Simulation summary

[PBE0-D3(BJ)/SMD//B3LYP-D4] oxidation of the germanium model compound Ge(GeH3)2F–GeH3 at its Ge–Ge bond with AcOOH in water, 3 further explicit waters, etchant at 1 mol/L, one-step oxidation (remark: this method missed its lab check): G_rel of the reactant complex (RC) at 25 °C, with the infinitely separated reactants set to zero = 22.4 kJ mol⁻¹, Gibbs energy of the transition state relative to the separated reactants (3 Ge-O bonds form, Ge-Ge breaks, O-O breaks and H transfer, 25 °C) = 114.4 kJ/mol, ΔG_PC relative to isolated reactants (T = 25 °C) = -338.2 kJ mol⁻¹
[LC-ωPBE-D3(BJ)/SMD//B3LYP-D4] aqueous cleavage of the Si-Si bond of Si(SiH3)(PH2)(OH)-SiH3 (a cluster model of silicon with phosphorus) by OH⁻, 3 further explicit waters, etchant at 1 mol/L, associative path (remark: this method missed its lab check): G_rel of the reactant complex (RC) at 25 °C, with the infinitely separated reactants set to zero = -14.1 kJ mol⁻¹, Gibbs free energy of the first transition state (Si-O bond formation) relative to the separated reactants at 25 °C = 48.0 kJ mol⁻¹, Gibbs free energy of the first intermediate (adduct) relative to the separated reactants at 25 °C = 10.8 kJ mol⁻¹, G_rel of the second TS (Si–Si bond rupture, 25 °C, zero at the isolated reactants) = 40.5 kJ mol⁻¹, ΔG(separated reactants → Int2) at 25 °C, with the bond cleaved and a new substituent on the central atom = 16.6 kJ mol⁻¹, Gibbs energy ΔG of transition state 3 (hydrogen transfer step) with respect to infinitely separated reactants at 25 °C = 18.3 kJ mol⁻¹
[ωB97M-V/SMD//B3LYP-D4] F⁻-induced Si–O bond scission in the SiO2 model cluster Si(OSiH3)(OH)F-OSiH3 in water, 3 further explicit waters, etchant at 1 mol/L, associative path (remark: this method missed its lab check): G_rel of the reactant complex (RC) at 25 °C, with the infinitely separated reactants set to zero = 16.3 kJ mol⁻¹, Gibbs free energy of the first transition state (Si-F bond formation) relative to the separated reactants at 25 °C = 25.1 kJ mol⁻¹, G_rel of the intermediate (adduct, 25 °C, separated reactants as reference) = 0.0 kJ mol⁻¹, Gibbs free energy of TS2 (Si–O bond cleavage) relative to the separated reactants at 25 °C = 69.4 kJ mol⁻¹, ΔG_PC relative to isolated reactants (T = 25 °C) = 12.7 kJ mol⁻¹
[LC-ωPBE-D3(BJ)/SMD//B3LYP-D4] Si–Si hydrolysis of Si(SiH3)2(OH)-SiH3 (silicon cluster model, aqueous, H3PO4-assisted), 3 further explicit waters, etchant at 1 mol/L, direct path with no adduct (remark: this method missed its lab check; a structure keeps a stray imaginary mode): G_rel of the reactant complex (RC) at 25 °C, with the infinitely separated reactants set to zero = 9.8 kJ mol⁻¹
[r2SCAN-D4/SMD//B3LYP-D4] the aqueous cleavage of the Si-Sn bond of SiH2(OH)-SnH3 (a cluster model of SiGeSn) by HF2⁻, 3 further explicit waters, etchant at 1 mol/L, direct path with no adduct (remark: this method missed its lab check): G_rel of the reactant complex (RC) at 25 °C, with the infinitely separated reactants set to zero = 14.7 kJ mol⁻¹, Gibbs energy of the first transition state relative to the separated reactants (Si-F forms, Si-Sn breaks and 2 H transfers, 25 °C) = 46.6 kJ/mol, Gibbs energy of the first intermediate relative to the separated reactants (with the bond broken and a new group on the center, 25 °C) = -20.3 kJ/mol, Gibbs energy change from the separated reactants to transition state 2 (formation of the Si–F bond accompanied by hydrogen transfer) at 25 °C = -4.5 kJ mol⁻¹, ΔG(separated reactants → Int2) at 25 °C, with the bond cleaved and a new substituent on the central atom = -16.7 kJ mol⁻¹, free energy of the third intermediate, with the bond cleaved and a new group attached to the centre, with respect to the isolated reactants at 25 °C = -23.7 kJ mol⁻¹
[ωB97M-V/SMD//B3LYP-D4] Al–N bond cleavage in Al(OH)2(H2O)-NHAl(OH)2(H2O) (a cluster model of AlN) by HF2⁻ in aqueous solution, 3 further explicit waters, etchant at 1 mol/L, a path on which the metal first binds the new group (remark: this method missed its lab check; includes the metal's uptake of water; the metal may hold too few waters; forms with a further bridge, which can be much lower, were left out): G_rel of the reactant complex (RC) at 25 °C, with the infinitely separated reactants set to zero = -1.1 kJ mol⁻¹, Gibbs free energy of the first transition state (Al-F bond formation) relative to the separated reactants at 25 °C = 26.9 kJ mol⁻¹, Gibbs free energy at 25 °C of intermediate Int1 (after the metal binds a new ligand other than water, before bond cleavage) referenced to the infinitely separated reactants = -34.1 kJ mol⁻¹, ΔG‡(TS2) with respect to the separated reactants for Al–F bond formation at 25 °C = 8.6 kJ mol⁻¹, Gibbs free energy of the second intermediate (bond intact, new non-water ligand on the metal) relative to the separated reactants at 25 °C = -65.8 kJ mol⁻¹, free energy of the third transition state (Al-N bond breaking) with respect to the isolated reactants at 25 °C = -23.0 kJ mol⁻¹
[LC-ωPBE-D3(BJ)/SMD//B3LYP-D4] attack of H3PO4(aq) that breaks the Si–N bond of Si(NH2)3-N(SiH3)2 (a cluster representing silicon nitride), 3 further explicit waters, etchant at 1 mol/L, associative path (remark: this method missed its lab check): G_rel of the reactant complex (RC) at 25 °C, with the infinitely separated reactants set to zero = -6.3 kJ mol⁻¹, Gibbs free energy of the first transition state (Si-O bond formation) relative to the separated reactants at 25 °C = 4.5 kJ mol⁻¹, Gibbs free energy of the first intermediate (adduct) relative to the separated reactants at 25 °C = -29.3 kJ mol⁻¹, free energy of the second transition state (2 hydrogen transfers) with respect to the isolated reactants at 25 °C = -14.0 kJ mol⁻¹, Gibbs free energy of the second intermediate (adduct) relative to the separated reactants at 25 °C = -74.6 kJ mol⁻¹, G(TS3, 2 H transfers) − ΣG(isolated reactants) at 25 °C = -37.3 kJ mol⁻¹
[ωB97M-V/C-PCM//B3LYP-D4] aqueous TaO(OH)2-OTaO(OH)2 + HCl reaction (Ta–O cleavage, Ta2O5 cluster model), 3 further explicit waters, etchant at 1 mol/L, its parts already together, a path on which the metal first binds the new group (remark: this method missed its lab check; includes the metal's uptake of water; the metal may hold too few waters; forms with a further bridge, which can be much lower, were left out): G_rel of the reactant complex (RC) at 25 °C, with the infinitely separated reactants set to zero = -125.5 kJ mol⁻¹, Gibbs free energy of the first transition state (Ta-Cl bond formation) relative to the separated reactants at 25 °C = -84.3 kJ mol⁻¹, Gibbs free energy of the intermediate (bond intact, new non-water ligand on the metal) relative to the separated reactants at 25 °C = -133.6 kJ mol⁻¹, ΔG_PC relative to isolated reactants (T = 25 °C) = -107.9 kJ mol⁻¹
[ωB97M-V/SMD//B3LYP-D4] the aqueous cleavage of the Si-O bond of Si(OH)2F-OSiH3 (a cluster model of SiO2) by water (helped by NH4⁺), 3 further explicit waters, etchant at 1 mol/L, associative path (remark: this method missed its lab check): G_rel of the reactant complex (RC) at 25 °C, with the infinitely separated reactants set to zero = 16.8 kJ mol⁻¹, Gibbs free energy of the first transition state (Si-O bond formation) relative to the separated reactants at 25 °C = 48.9 kJ mol⁻¹, Gibbs free energy of the first intermediate (adduct) relative to the separated reactants at 25 °C = 39.4 kJ mol⁻¹, Gibbs free energy of the second intermediate (adduct) relative to the separated reactants at 25 °C = 57.4 kJ mol⁻¹, Gibbs energy of the third reaction intermediate (adduct) minus the summed Gibbs energies of the individual reactants at 25 °C = 54.2 kJ mol⁻¹, fourth transition-state free energy with respect to infinitely separated reactants (silicon–oxygen bond cleavage, 25 °C) = 57.6 kJ mol⁻¹
[r2SCAN-D4/SMD//B3LYP-D4] the aqueous cleavage of the Al-N bond of [Al(OH)3-NH2]⁻ (a cluster model of AlN in an alkali) by HF, 3 further explicit waters, etchant at 1 mol/L, a path on which the metal first binds the new group (remark: this method missed its lab check; includes the metal's uptake of water; the metal may hold too few waters): G_rel of the reactant complex (RC) at 25 °C, with the infinitely separated reactants set to zero = -71.8 kJ mol⁻¹, Gibbs free energy of the first transition state (Al-F bond formation) relative to the separated reactants at 25 °C = -66.9 kJ mol⁻¹, Gibbs free energy of the intermediate (bond intact, new non-water ligand on the metal) relative to the separated reactants at 25 °C = -111.6 kJ mol⁻¹, Gibbs free energy of TS2 (Al–N bond cleavage) relative to the separated reactants at 25 °C = -98.2 kJ mol⁻¹, ΔG_PC relative to isolated reactants (T = 25 °C) = -110.3 kJ mol⁻¹
[ωB97M-V/SMD//B3LYP-D4] solution-phase Si-Si bond oxidation of SiH2F-SiH3 (Si cluster model, oxidizer: H2O2, solvent: water), 3 further explicit waters, etchant at 1 mol/L, multistep oxidation (remark: this method missed its lab check): G_rel of the reactant complex (RC) at 25 °C, with the infinitely separated reactants set to zero = 22.9 kJ mol⁻¹, G(TS1) − ΣG(isolated reactants) at 25 °C (Si–O bond formation and 2 H transfers) = 50.2 kJ mol⁻¹, G_rel of the intermediate (adduct, 25 °C, separated reactants as reference) = 40.7 kJ mol⁻¹, Gibbs energy of the second transition state relative to the separated reactants (2 Si-O bonds form, Si-Si breaks, O-O breaks and 2 H transfers, 25 °C) = 92.5 kJ/mol, ΔG_PC relative to isolated reactants (T = 25 °C) = -510.8 kJ mol⁻¹
[ωB97M-V/SMD//B3LYP-D4] the aqueous cleavage of the Si-O bond of SiF3-OSi(OH)3 (a cluster model of SiO2) by F⁻ with NH4⁺, 3 further explicit waters, etchant at 1 mol/L, its parts already together, associative path (remark: this method missed its lab check): G_rel of the reactant complex (RC) at 25 °C, with the infinitely separated reactants set to zero = 7.8 kJ mol⁻¹, Gibbs free energy of the first transition state (Si-F bond formation) relative to the separated reactants at 25 °C = 10.4 kJ mol⁻¹, Gibbs free energy of the first intermediate (adduct) relative to the separated reactants at 25 °C = -38.6 kJ mol⁻¹, ΔG‡(TS2) with respect to the separated reactants for Si–O bond formation at 25 °C = -19.0 kJ mol⁻¹, Gibbs free energy of the second intermediate (adduct) relative to the separated reactants at 25 °C = -33.7 kJ mol⁻¹, Gibbs energy of the third reaction intermediate (adduct) minus the summed Gibbs energies of the individual reactants at 25 °C = 0.6 kJ mol⁻¹
[ωB97M-V/C-PCM//B3LYP-D4] scission by HF(aq) with CH3COOH(aq) of the Si–N bond in the SiF3-NHSiH3 cluster model of SiN_x, 3 further explicit waters, etchant at 1 mol/L, its parts already together, associative path (remark: this method missed its lab check): G_rel of the reactant complex (RC) at 25 °C, with the infinitely separated reactants set to zero = 30.4 kJ mol⁻¹, first transition-state free energy with respect to infinitely separated reactants (silicon–fluorine bond formation and hydrogen transfer, 25 °C) = 47.1 kJ mol⁻¹, Gibbs free energy of the first intermediate (adduct) relative to the separated reactants at 25 °C = 16.1 kJ mol⁻¹, free energy of the second transition state (2 hydrogen transfers) with respect to the isolated reactants at 25 °C = 21.1 kJ mol⁻¹, Gibbs free energy of the second intermediate (adduct) relative to the separated reactants at 25 °C = -16.9 kJ mol⁻¹, free energy of the Si–O bond-forming transition state TS3 relative to the isolated reactants at 25 °C = -10.9 kJ mol⁻¹
[ωB97M-V/SMD//B3LYP-D4] aqueous cleavage of the Si-N bond of SiF3-N(SiH3)2 (a cluster model of silicon nitride) by HO2⁻ (keeping its O-O bond), 3 further explicit waters, etchant at 1 mol/L, associative path (remark: this method missed its lab check): G_rel of the reactant complex (RC) at 25 °C, with the infinitely separated reactants set to zero = 20.8 kJ mol⁻¹, Gibbs free energy of the first intermediate (adduct) relative to the separated reactants at 25 °C = -60.7 kJ mol⁻¹, ΔG‡(TS2) with respect to the separated reactants for Si–O bond formation at 25 °C = -30.9 kJ mol⁻¹, Gibbs free energy of the second intermediate (adduct) relative to the separated reactants at 25 °C = -35.6 kJ mol⁻¹, G(TS3, 4 H transfers) − ΣG(isolated reactants) at 25 °C = 3.3 kJ mol⁻¹, Gibbs energy of the third reaction intermediate (adduct) minus the summed Gibbs energies of the individual reactants at 25 °C = -53.3 kJ mol⁻¹
[ωB97M-V/C-PCM//B3LYP-D4] OH⁻ attack on Ge(SiH3)3–H (molecular model of SiGe) in water with rupture of the Ge–H bond, 3 further explicit waters, etchant at 1 mol/L, direct path with no adduct (remark: this method missed its lab check): G_rel of the reactant complex (RC) at 25 °C, with the infinitely separated reactants set to zero = 43.8 kJ mol⁻¹, Gibbs energy of the transition state relative to the separated reactants (2 Ge-O bonds form, Ge-H breaks and H transfer, 25 °C) = 128.5 kJ/mol, ΔG_PC relative to isolated reactants (T = 25 °C) = 30.7 kJ mol⁻¹
[ωB97M-V/C-PCM//B3LYP-D4] Ge–Si bond cleavage in GeH(GeH3)(SiH3)-SiH3 (a cluster model of SiGe) by HF2⁻ in aqueous solution, 3 further explicit waters, etchant at 1 mol/L, direct path with no adduct (remark: this method missed its lab check): G_rel of the reactant complex (RC) at 25 °C, with the infinitely separated reactants set to zero = 40.2 kJ mol⁻¹, Gibbs energy of the transition state relative to the separated reactants (Si-F forms, Ge-F forms, Ge-Si breaks and H transfer, 25 °C) = 177.9 kJ/mol, ΔG_PC relative to isolated reactants (T = 25 °C) = 31.6 kJ mol⁻¹
[ωB97M-V/C-PCM//B3LYP-D4] Si–O bond cleavage in SiF3-OSi(OH)2F (a cluster model of SiO2) by OH⁻ in aqueous solution, 3 further explicit waters, etchant at 1 mol/L, associative path (remark: this method missed its lab check): G_rel of the reactant complex (RC) at 25 °C, with the infinitely separated reactants set to zero = -35.8 kJ mol⁻¹, Gibbs free energy of the first intermediate (adduct) relative to the separated reactants at 25 °C = -41.9 kJ mol⁻¹, free energy of the second transition state (2 hydrogen transfers) with respect to the isolated reactants at 25 °C = -41.6 kJ mol⁻¹, Gibbs free energy of the second intermediate (adduct) relative to the separated reactants at 25 °C = -104.1 kJ mol⁻¹, free energy of the Si–O bond-forming transition state TS3 relative to the isolated reactants at 25 °C = -68.1 kJ mol⁻¹, Gibbs energy of the third reaction intermediate (adduct) minus the summed Gibbs energies of the individual reactants at 25 °C = -75.1 kJ mol⁻¹
[LC-ωPBE-D3(BJ)/SMD//B3LYP-D4] the aqueous cleavage of the Si-Si bond of Si(SiH3)2F-SiH3 (a cluster model of silicon) by OH⁻, 3 further explicit waters, etchant at 1 mol/L, associative path (remark: this method missed its lab check): G_rel of the reactant complex (RC) at 25 °C, with the infinitely separated reactants set to zero = 20.1 kJ mol⁻¹, Gibbs free energy of the first intermediate (adduct) relative to the separated reactants at 25 °C = -7.2 kJ mol⁻¹, ΔG(separated reactants → Int2) at 25 °C, with the bond cleaved and a new substituent on the central atom = 23.2 kJ mol⁻¹, Gibbs energy ΔG of transition state 3 (hydrogen transfer step) with respect to infinitely separated reactants at 25 °C = 25.9 kJ mol⁻¹, ΔG_PC relative to isolated reactants (T = 25 °C) = -90.6 kJ mol⁻¹
[DLPNO-CCSD(T)/CBS//B3LYP-D4 plus ωB97M-V/SMD solvation] aqueous cleavage of the Si-N bond of Si(NH2)3-NH2 (a cluster model of silicon nitride) by NH2OH (by its O), 3 further explicit waters, etchant at 1 mol/L, associative path (remark: this method missed its lab check): G_rel of the reactant complex (RC) at 25 °C, with the infinitely separated reactants set to zero = 15.9 kJ mol⁻¹, Gibbs free energy of the first transition state (Si-O bond formation) relative to the separated reactants at 25 °C = 68.8 kJ mol⁻¹, G_rel of the intermediate (adduct, 25 °C, separated reactants as reference) = 1.0 kJ mol⁻¹, Gibbs free energy of TS2 (Si–N bond cleavage) relative to the separated reactants at 25 °C = 6.8 kJ mol⁻¹, ΔG_PC relative to isolated reactants (T = 25 °C) = -41.4 kJ mol⁻¹
[ωB97M-V/C-PCM//B3LYP-D4] H2SO4-assisted hydrolysis of the Si–N bond in the silicon nitride cluster model Si(OH)3-N(SiH3)2 in aqueous solution, 3 further explicit waters, etchant at 1 mol/L, its parts already together, associative path (remark: this method missed its lab check): G_rel of the reactant complex (RC) at 25 °C, with the infinitely separated reactants set to zero = 10.8 kJ mol⁻¹, Gibbs free energy of the first transition state (Si-O bond formation) relative to the separated reactants at 25 °C = 41.3 kJ mol⁻¹, Gibbs free energy of the first intermediate (adduct) relative to the separated reactants at 25 °C = 30.1 kJ mol⁻¹, relative Gibbs energy of TS2 (hydrogen transfer, 25 °C, separated reactants as zero) = 47.1 kJ mol⁻¹, Gibbs free energy of the second intermediate (adduct) relative to the separated reactants at 25 °C = 43.2 kJ mol⁻¹, free energy of the third transition state (Si-N bond breaking) with respect to the isolated reactants at 25 °C = 42.6 kJ mol⁻¹
[ωB97M-V/SMD//B3LYP-D4] the aqueous cleavage of the Si-Si bond of Si(OH)3-SiH3 (a cluster model of silicon) by HF, no further explicit waters, etchant at 1 mol/L, direct path with no adduct (remark: this method missed its lab check): G_rel of the reactant complex (RC) at 25 °C, with the infinitely separated reactants set to zero = 6.8 kJ mol⁻¹, Gibbs energy of the transition state relative to the separated reactants (Si-F forms, Si-Si breaks and H transfer, 25 °C) = 163.3 kJ/mol, ΔG_PC relative to isolated reactants (T = 25 °C) = -138.6 kJ mol⁻¹
[ωB97M-V/C-PCM//B3LYP-D4] scission of the Si-N bond of Si(NH2)3-NHSi(OH)3 (a Si3N4 model cluster) by HF2⁻ in aqueous solution, 3 further explicit waters, etchant at 1 mol/L, associative path (remark: this method missed its lab check): G_rel of the reactant complex (RC) at 25 °C, with the infinitely separated reactants set to zero = 11.0 kJ mol⁻¹, Gibbs free energy of the first transition state (Si-F bond formation) relative to the separated reactants at 25 °C = 34.9 kJ mol⁻¹, Gibbs free energy of the first intermediate (adduct) relative to the separated reactants at 25 °C = -19.7 kJ mol⁻¹, free energy of the second transition state (2 hydrogen transfers) with respect to the isolated reactants at 25 °C = 31.2 kJ mol⁻¹, Gibbs free energy of the second intermediate (adduct) relative to the separated reactants at 25 °C = 1.7 kJ mol⁻¹, Gibbs energy ΔG of transition state 3 (hydrogen transfer step) with respect to infinitely separated reactants at 25 °C = 10.9 kJ mol⁻¹
[ωB97M-V/C-PCM//B3LYP-D4] H3O⁺-mediated Si–Ge bond hydrolysis in Si(GeH3)(OH)2–GeH3 (SiGe cluster model) in aqueous solution, 3 further explicit waters, etchant at 1 mol/L, direct path with no adduct (remark: this method missed its lab check; probably too high, as the hydronium must stay beside the bond): G_rel of the reactant complex (RC) at 25 °C, with the infinitely separated reactants set to zero = 38.5 kJ mol⁻¹, first-step Gibbs energy barrier relative to the infinitely separated reactants (Si–O bond making, Si–Ge bond breaking and H transfer, 25 °C) = 150.5 kJ mol⁻¹, ΔG of the intermediate vs. separated reactants (bond broken, new group bound to the center, 25 °C) = 128.7 kJ mol⁻¹, ΔG_PC relative to isolated reactants (T = 25 °C) = -36.6 kJ mol⁻¹
[r2SCAN-D4/SMD//B3LYP-D4] the aqueous cleavage of the Si-Si bond of SiH(SiH3)2-SiH3 (a cluster model of silicon) by HCl, 3 further explicit waters, etchant at 1 mol/L, its parts already together, direct path with no adduct (remark: this method missed its lab check): G_rel of the reactant complex (RC) at 25 °C, with the infinitely separated reactants set to zero = 32.1 kJ mol⁻¹, Gibbs energy of the transition state relative to the separated reactants (Si-Cl forms, Si-Si breaks and H transfer, 25 °C) = 144.5 kJ/mol, ΔG_PC relative to isolated reactants (T = 25 °C) = 3.2 kJ mol⁻¹